Calculated properties

α-quartz SiO2(0001) with 9.7 geminal silanol groups per nm², after substitution of F for OH at 6.3 per nm², recoil ejection of SiF2 from the surface, single trajectory, 17.77 eV kick to the whole SiF2 group along the outward normal (2 Si-O surface bonds, Si 1.28 Å below the topmost atom), 1.44 nm² cell at 0 K, fragment taken as the kicked atoms with the ligands they carried, less any lost on the way / r2SCAN molecular dynamics (remark: may be off, as the trajectory didn't conserve energy well) / μ of the departing fragment within its integration spheres at 278.23 fs: 0.00 μB / μ of the departing fragment within its integration spheres at 344.23 fs: 0.00 μB
gaseous Ge(NH2)(dmamp), name: amido(1-dimethylamino-2-methyl-2-propoxo)germanium / ωB97X-D3(BJ) / q_Hirshfeld(Ge): 0.20 e / total Hirshfeld charge of the coordinated NH2 group: -0.17 e / Hirshfeld charge on the 1-dimethylamino-2-methyl-2-propoxo ligand: -0.04 e
MoF6* dissociation to MoF5* + F* on O/Mo(110) with 10.7 O atoms/nm², slab cell with a surface area of 1.12 nm² / harmonic transition-state theory on r2SCAN+rVV10//rev-vdW-DF2 (remark: the same calculation in rev-vdW-DF2 missed its lab check on clean surfaces' barriers; the layer has a lower arrangement that the search missed; the layer rearranges into a higher form than its reference, and a lower one may exist; any barrier to entering the layer is left out) / log10 of the unblocked reaction probability per gas-surface encounter at 300 °C (no blocking by the layer): 0.0
clean m-HfO2(001), surface O atom (bonded to 2 Hf; level with the adsorbate-free surface's top heavy atom) beside intact adsorbed B2H6, adsorbed at a surface density of 0.95 × 10¹⁴ per cm² / HSE06 ΔSCF on r2SCAN+rVV10 geometries (remark: its lab check passed, but had no case like this; the surface is metastable, as it has a lower form; at best metastable, as a reacted form is lower; a bond of the surface opens) / BE(O 1s) relative to E_vac of the surface prior to adsorption (single-line experimental calibration): 534.99 eV / EB(O 1s) − EB(substrate O 1s): -1.05 eV
Si vacancy near the interface of a HfO2/SiO2 stack on Si(001), SiO2/Si(001) interface 1 at the upper face of the Si, 4.4 Å deep in Si, site with Si coordination number 4 / HISS (remark: one site in one model; a nearby site is lower; a lower state of another sort isn't counted; a broken-symmetry spin state; the same calculation in HSE06 missed its lab check) / (0/-1) charge transition level above the Si VBM: 0.95 eV
thermal ALD of NiAl on Al/Ni-terminated NiAl(110) from Ni(CO)4, then AlI3, then H2, doses: 10 Pa for 2 s then 100 Pa for 10 s then 100 Pa for 10 s, with 5 s purges / a mean-field microkinetic model on RPBE//rev-vdW-DF2 (worse than guessing on published processes) (remark: this model missed its lab check; growth from the precursor alone may be false; the model has no sink for the precursor's carbon, so any that stays limits growth; unlimited, CVD-like growth from an endless supply of gas, off the film's composition) / net growth per cycle of nickel at a deposition temperature of 100 °C: 52 atoms/nm² / net growth per cycle of aluminum at a deposition temperature of 200 °C: 0.018 atoms/nm² / net growth per cycle of nickel at a deposition temperature of 200 °C: 4600 atoms/nm² / net growth per cycle of aluminum at a deposition temperature of 300 °C: 1.8 atoms/nm² / net growth per cycle of nickel at a deposition temperature of 300 °C: 6400 atoms/nm²
an O vacancy near the interface of SiO2 on Si(001), 3.1 Å into the amorphous SiO2 from interface 2, at a site bonded to 2 Si / HSE06 (remark: one site in one model; one charge is only metastable; its rebonding leaves an atom further out short of a bond; the defect moves or rebonds away from this site; this method missed its lab check) / optical (vertical) transition level ε_opt(-2→-1) above the valence band edge of Si: 0.94 eV / E_relax after vertical transition (-2 → -1): 1.36 eV / mass-weighted atomic displacement on charge capture or emission, ΔQ (-1/-2): 3.0 amu^½ Å
second transition state for Si–O bond breaking in SiO2 wet etching by aqueous F⁻ (cluster model SiF3-OSi(OH)3), 1 further explicit water, etchant at 1 mol/L, associative path; at this point: Si-O forms / ωB97M-V/SMD//B3LYP-D4 / Wiberg bond index of the Si–O bond to the leaving group: 0.64 / central Si atomic charge (IAO): 2.03 e / IAO charge on the leaving O: -1.03 e / Wiberg bond index (WBI) for the incipient Si–O bond: 0.08
amorphous hydrogenated silicon-rich nitride (SiN:H) with 13 atomic percent hydrogen (simulation cell Si52N56H16), reaction Si-Si + H2 → Si-H + H-Si of one molecule with one Si-Si bond, single site chosen for a low-energy TS: bond length 2.26 Å, Si under attack bound to 3 N and 1 Si, departing Si bound to 3 N and 1 Si with angles of 96°, 109° and 122° to that bond / rev-vdW-DF2 on r2SCAN+rVV10 geometries (remark: not checked against measurements; the glass is a bond-switching model) / energy of the pre-reaction complex relative to the gas-phase molecule and the bare glass: -0.16 eV
amorphous indium gallium zinc oxide with an atomic ratio of In:Ga:Zn = 2:1:1, O atom (neighbours In at 2.10 Å (which has 6 O), In at 2.15 Å (5 O), In at 2.19 Å (4 O), In at 2.25 Å (5 O)), quenched sample no. 7, free of defects, convolved with a 1 eV broadening function, energies calibrated on the observed peak of ZnO / LAK with a full core hole on r2SCAN geometries (remark: such values missed their lab check; a learned potential made the glass) / oxygen K-edge absorption peak energy (5th of 5 peaks): 545.2 eV
HfO2/SiO2 on strained Si0.75Ge0.25(001) with the in-plane lattice constant of Si, O atom (bonded to 2 Si at 1.61 to 1.63 Å with an angle of 143°; 4.8 Å from the defect's centre; 1.1 Å into the amorphous SiO2 from the Si0.75Ge0.25/SiO2 interface at the channel's upper face) at a Si vacancy with added 3 H (charge 0; spin moment 1 μB; 2.9 Å into the Si0.75Ge0.25 from the Si0.75Ge0.25/SiO2 interface at the channel's upper face) in a stack / HSE06 ΔSCF (remark: atoms' shifts narrowly missed their lab check; one small model of the interface; the alloy is an ordered stand-in; the mean of any spin-split line) / O 1s XPS chemical shift from the mean line inside the amorphous SiO2 on the top face of the channel in the defect-free stack: -0.49 eV
amorphous indium gallium zinc oxide with an atomic ratio of In:Ga:Zn = 1:3:2, O atom (bonded to 1 Ga and 2 Zn; 3.28 Å from the defect) at interstitial H (charge +1; as a hydroxyl; nearest metals Ga at 2.3 Å, Zn at 2.4 Å, Zn at 2.4 Å, Ga at 2.7 Å and Zn at 2.7 Å) / LAK on r2SCAN geometries (remark: such values missed their lab check; a learned potential made the glass) / oxygen-17 quadrupolar coupling C_Q: 5.02 MHz
(100) slab of the tetragonal P42/nmc polymorph of Hf0.5Zr0.5O2 between short-circuited Ni(001) capacitor plates, 8 cation planes thick, ordered alloy, clamped to the polar phase's lattice, pseudocubic indices, fourfold axis in the plane along the polar phase's long axis, fcc Ni strained to fit the film, abrupt single-domain model, at the wider of its two interfaces / r2SCAN+rVV10 (remark: not checked against measurements) / N_contacts/A for Hf(film)–Ni(electrode): 11.4 per nm² / shortest Hf(film)–Ni(electrode) distance: 2.75 Å / mean contact distance d(Hf_film–Ni_electrode): 3.10 Å
protolytic elimination of HF from RuOF4 + HI to form RuOF3I in the gas phase / PBE0-D3(BJ)//ωB97X-D3(BJ) (remark: the same calculation in ωB97M-V missed its lab check on activation energies; part of the path wasn't followed, so the barrier may be higher) / 298 K activation enthalpy for the singlet channel measured from the separated-reactant asymptote: 37.0 kJ mol⁻¹
monoclinic ZrO2 in P21/c, La on Zr's site next to a vacancy of O, charge -2, spin 1/2, on the O site with 3 Zr at a mean 2.09 Å, about C1 symmetry, nucleus: Zr with 7 O at 2.06 to 2.26 Å, 3.55 Å from the atom with the most spin / r2SCAN on HSE06 geometries / atomic spin population (Voronoi partitioning): 0.010 electrons
wurtzite GaN in P6_3mc, boron–fluorine complex (B_{Ga}–F_{N}), charge +1, spin 1/2, about C1 symmetry, nucleus: N with 4 Ga at 1.94 to 1.96 Å, 1.96 Å from the atom with the most spin / DD-PBE0 on HSE06 geometries (remark: this charge is never the stable one) / ¹⁴N Fermi contact hyperfine constant: 23.6 MHz / axial part b of the ¹⁴N hyperfine interaction (A∥ = a_iso + 2b): 2.19 MHz / ¹⁴N quadrupole coupling constant e²qQ/h: 0.28 MHz / atomic spin population (Voronoi partitioning): 0.050 electrons
Ga2O3 in C2/m, isostructural with β-Ga2O3, b < c < a setting, β = 104°, uniaxial deformation normal to (010) without Poisson relaxation / r2SCAN (remark: past the first instability in r2SCAN) / true tensile stress σ at ε = 9%: 24.1 GPa / true tensile stress σ at ε = 12%: 29.0 GPa / true tensile stress σ at ε = 15%: 32.2 GPa / true tensile stress σ at ε = 18%: 34.0 GPa / true tensile stress σ at ε = 21%: 34.3 GPa / true tensile stress σ at ε = 24%: 33.7 GPa
a-InGaO (In:Ga = 2:1), O atom (bonded to 2 In and 1 Ga; 3.98 Å from the defect) at interstitial H (charge -1; as H on metal; nearest metals In at 1.8 Å, In at 2.0 Å, In at 3.0 Å, In at 3.4 Å and Ga at 3.5 Å) / r2SCAN (remark: not checked against measurements; a learned potential made the glass; usually not the lowest form at this charge; includes a lasting rearrangement of the glass; without the cell's charged background, about 0.2 eV higher per unit of positive charge; with the core hole its sign may differ) / initial-state O 1s core-level shift (CLS) from the mean O binding energy in the defect-free film: -0.19 eV / O 1s BE shift (initial state only, same atom, defective minus pristine): -0.02 eV
gaseous CF2C(OH)CHC(CF3)OH / PBE0-D3(BJ) / shortest O-H distance: 0.96 Å / longest O-H bond length: 0.97 Å / shortest C-O distance: 1.340 Å / longest C-O bond length: 1.37 Å / shortest C-C distance: 1.330 Å / length of the longest C-C bond: 1.51 Å
amorphous indium gallium zinc oxide with an atomic ratio of In:Ga:Zn = 3:1:1, O atom (bonded to 2 In and 2 Zn at 1.98 to 2.18 Å), non-defective cell, melt-quench realization 8 / r2SCAN (remark: such values missed their lab check; a learned potential made the glass) / oxygen-17 quadrupolar coupling C_Q: 1.85 MHz / asymmetry ηQ of the quadrupole coupling tensor: 0.55
sphalerite ZnTe, gallium dopant on a zinc site (Ga_{Zn}), charge state +1, free-carrier scattering neglected, defect concentration 1 × 10²⁰ cm⁻³ / r2SCAN + T-matrix and Boltzmann transport (remark: this method missed its lab check on dopants that give free carriers; the defect's scattering is probably a little low) / lattice thermal conductivity κL at 300 K including only the force-constant perturbation of the defect: 17.1 W/mK
IrO2 in P4_2/mnm, indium at an interstitial site (In_{i}) / optB86b-vdW on r2SCAN geometries (remark: not checked against measurements) / heat of solution of In from bulk indium: 4.51 eV
alpha-Al2O3 in R-3c, interstitial W, net spin 0 μB at charge 0 and 1 μB at charge -1 / HISS (remark: a lower electronic state was found; one charge is never the lowest (negative U); one vibration describes it poorly; such values missed their lab check) / Huang–Rhys factor in charge state 0, starting from the geometry of charge state -1: 67 / accepting-mode phonon energy ħΩ for charge state 0, along the 0/-1 configuration coordinate: 44 meV / accepting-mode phonon energy ħΩ for charge state -1, along the 0/-1 configuration coordinate: 55 meV / emission FWHM at 0 K for hole capture in charge state -1: 0.51 eV
Ir in Fm-3m, Cu randomly substituted for Ir, c = 12.0/100 per lattice site, no phonons, direction-averaged / PBEsol + Kubo-Greenwood / residual resistivity ρ0: 39.6 micro-ohm cm / specific residual resistivity of the defects ρ0/c: 3.3 μΩ cm per % of sites
W(110)-electrode/monoclinic HfO2(010)/W(110)-electrode structure, W atom (bonded to 1 O at 2.17 Å and 10 W at 2.71 to 3.22 Å; bonded to the added O; 2.2 Å into the electrode from the electrode's outer plane) at interstitial O (2.5 Å into the electrode from the electrode's outer plane) in a stack / PBEsol ΔSCF on r2SCAN geometries (remark: atoms' shifts narrowly missed their lab check; one small model of the interface) / W 4f7/2 XPS peak position in binding energy (EF = 0, calibrated to one measured peak): 31.42 eV / W 4f core-level shift relative to the mean binding energy inside the defect-free electrode: 0.33 eV / initial-state term of the W 4f XPS chemical shift, measured from the mean peak position within the electrode of the model without the defect: 0.41 eV / final-state shift ΔE_final(W 4f) from the defect-free electrode-interior average: -0.08 eV
HfO2 (monoclinic, (001) orientation) on SiO2 (amorphous), Hf atom (bonded to 6 O at 1.90 to 2.24 Å and 1 H at 1.94 Å; bonded to the added H; 1.6 Å into the monoclinic HfO2 from the interface) at interstitial H (charge -1; 0.4 Å into the monoclinic HfO2 from the interface) in a stack / PBEsol ΔSCF on HSE06 geometries (remark: atoms' shifts narrowly missed their lab check; one small model of the interface; the frozen core made Hf's shifts 21% too large in test molecules) / Hf 4f core-level shift (CLS) referenced to the same atom in the defect-free cell: -0.73 eV / Hf 4f ΔBE, initial-state part (with defect minus without, same atom): -0.60 eV / final-state component of the Hf 4f CLS vs. the same atom in the defect-free cell: -0.13 eV
rutile TiO2 with 1 Ti replaced by Pb and 2 by Ta in a supercell of 16 formula units, most stable configuration found, cell and ions fully relaxed, P1 symmetry, ideal rutile axes (a ≤ b) / LDA (remark: the same calculation in PBEsol on the r2SCAN+rVV10 structure missed its lab check; the rutile cell can't hold a distortion that may lower it; the gap is narrow, which makes responses unsure) / clamped-ion permittivity ε∞,a: 8.01 / clamped-ion permittivity along the b axis: 8.06 / optical dielectric constant along the c axis: 8.96
InGaZnO4 (R3m) with Hf on 4% of the Zn sites (4.9×10²⁰ cm⁻³), crystal with Ga and Zn in separate layers, periodic array of neutral dopants, at the undoped r2SCAN lattice, no spin-orbit coupling / TASK on r2SCAN geometries (remark: not checked against measurements) / doped-to-undoped band velocity ratio at the Fermi surface, corrected for supercell band folding: 1.02 / band-unfolding weight on the Fermi surface: 97 % / Hf-projected weight of the band at EF: 0.3 % / fraction of the band on the replaced host atom prior to doping, at the Fermi surface: 0.3 %
V_O with 2 added H near the a-HfO2/a-InGa3Zn2O8 interface, in the amorphous InGa3Zn2O8, 0.7 Å away from interface 1 / HISS (remark: one site in one model; a nearby site is lower; a lower state of another sort isn't counted; a lower structure may be missing; the passivant doesn't stay bonded at the defect; includes a wider rearrangement of the stack; not checked against measurements) / total binding energy with respect to 2 isolated H atoms (positive = stable), Fermi level at the a-InGa3Zn2O8 valence band edge: 12.53 eV / E_bind(2 H) referenced to free atoms, positive for binding, at EF = midgap of a-InGa3Zn2O8: 8.72 eV
RuTi in Pm-3m, magnesium impurity atoms dissolved, chemical-potential range limited by precipitation of the pure elements or by vacancies forming spontaneously, without other compounds as competing phases / r2SCAN (remark: this method missed its lab check; may not be converged with the cell's size; this route is in doubt) / activation energy for Ti-vacancy-mediated diffusion at equilibrium under Ru-rich conditions, referenced to the most stable site: 5.04 eV / Q (V_Ti mechanism, equilibrium, Ti-rich, from the most stable site): 7.14 eV
•N≡Ga3 dangling bond with an added F, near the interface of SiO2 on polar-face GaN, d = 1.1 Å into GaN, interface 2: N-polar GaN(000-1)/SiO2 / HSE06 (remark: one site in one model; the passivant doesn't stay bonded at the defect; the defect moves or rebonds away from this site) / net spin moment, q = -2: 0.00 μB / nearest-neighbour distance of the F atom (F–Si), q = -2: 1.833 Å / q_IAO(F), charge state -2: -0.50 e
amorphous In-Zn oxide (In:Zn = 5:1), In atom (bonded to 5 O and 1 H; to 5 O without the defect; 1.82 Å from the defect) at an O vacancy holding one H (charge -1; as H on metal; the missing O was bonded to 3 In; nearest metals In at 1.8 Å, In at 2.1 Å, In at 2.4 Å, In at 3.4 Å and In at 3.6 Å) / r2SCAN (remark: such values missed their lab check, which had only other elements; a learned potential made the glass; it may ionize in a larger cell; metals trap two of the electrons, and in HSE06 such forms are almost never as stable as charge +1) / C_Q(¹¹⁵In): -125 MHz / asymmetry ηQ of the quadrupole coupling tensor: 0.84